At the EAM (force field) level, FeNi2 (Cmmm, #65) ((100) in-plane biaxial strain of +1.5%, no out-of-plane cell relaxation) shows a strain energy of 8.233 meV per atom and an average of the two in-plane principal stresses (tension taken as positive) of 7.714 GPa. According to PW91, ordered ScIn0.5Ga0.5O3 (R3, #146) ((0001) in-plane biaxial strain of +1.5%, no out-of-plane cell relaxation) has a strain energy of 6.268 meV per atom and an average of the two in-plane principal stresses (tension taken as positive) of 6.156 GPa. At the DFT (LDA) level, PtPdSe2S2 (P21, #4) (-1.5% axial strain in the [100] direction) (remark: doubtful: it relaxed to a cell whose proportions differ from the given one's by over 8%) shows a strain energy of 1.531 meV per atom and a uniaxial stress σ (positive in tension) of -1.826 GPa. At the PET-OMat-S+D3(BJ) (machine-learned potential) level, Janus SnSSe (P3m1, #156) (+1.6% (0001) biaxial strain) shows a strain energy of 3.540 meV per atom and an average of the two in-plane principal stresses (tension taken as positive) of 1.398 GPa. At the DFT-r2SCAN level, NbCoSn half-Heusler ((001) in-plane biaxial strain of +1.5%, no out-of-plane cell relaxation) shows a strain energy of 9.468 meV per atom and an average of the two in-plane principal stresses (tension taken as positive) of 5.741 GPa. According to MACE-MPA-0+D3(BJ) (machine-learned potential), beta-Ge3N4 (P63/m) (+2% biaxial strain in the (0001) plane) has a strain energy of 10.52 meV per atom and an average of the two in-plane principal stresses (tension taken as positive) of 6.689 GPa. At the PW91 level, Pt2NiCu9 (P4/mmm, #123) (-2% (110) biaxial strain) shows a strain energy of 7.733 meV per atom and an average of the two in-plane principal stresses (tension taken as positive) of -5.478 GPa. At the DFT-PBE level, Al6PAs3Sb2 (P3m1, #156) ((10-10) in-plane biaxial strain of +1.6%, no out-of-plane cell relaxation) shows a strain energy of 5.745 meV per atom and an average of the two in-plane principal stresses (tension taken as positive) of 2.248 GPa. According to DFT (LDA), Na2H2OS (Pm, #6) (+1.6% [001] uniaxial strain, lateral dimensions fixed) has a strain energy of 0.319 meV per atom and a uniaxial stress σ (positive in tension) of 0.609 GPa. According to PET-MAD-S 1.6 (machine-learned potential), tetragonal PbTiO3 (P4mm) (-1.6% biaxial strain in the (001) plane) has a strain energy of 2.234 meV per atom and an average of the two in-plane principal stresses (tension taken as positive) of -1.712 GPa. According to PET-MAD-S 1.6 (machine-learned potential), PbSiGe2 (P-4m2, #115) (+0.5% axial strain in the [110] direction) has a strain energy of 0.096 meV per atom and a uniaxial stress σ (positive in tension) of 0.262 GPa. At the DFT-PBE level, BaPbTi2O6 (P4/mmm, #123) (+2% (110) biaxial strain) shows a strain energy of 10.15 meV per atom and an average of the two in-plane principal stresses (tension taken as positive) of 6.253 GPa. According to PET-MAD-S 1.6 (machine-learned potential), ordered In0.5Al0.5P0.5As0.5 (R3m, #160) (-1% (10-10) biaxial strain) has a strain energy of 1.963 meV per atom and an average of the two in-plane principal stresses (tension taken as positive) of -1.290 GPa. According to MACE-MPA-0+D3(BJ) (machine-learned potential), ordered WS1.5Te0.5 (Imm2, #44) ((010) in-plane biaxial strain of +2.4%, no out-of-plane cell relaxation) has a strain energy of 15.95 meV per atom and an average of the two in-plane principal stresses (tension taken as positive) of 5.159 GPa. At the MACE-MPA-0 (machine-learned potential) level, Cu2AsCl (P3m1, #156) (-1% (0001) biaxial strain) shows a strain energy of 0.705 meV per atom and an average of the two in-plane principal stresses (tension taken as positive) of -0.657 GPa. According to r2SCAN+D4, ordered AlSe0.5S0.5 (P-6m2, #187) ((0001) in-plane biaxial strain of +1.6%, no out-of-plane cell relaxation) has a strain energy of 4.948 meV per atom and an average of the two in-plane principal stresses (tension taken as positive) of 2.099 GPa.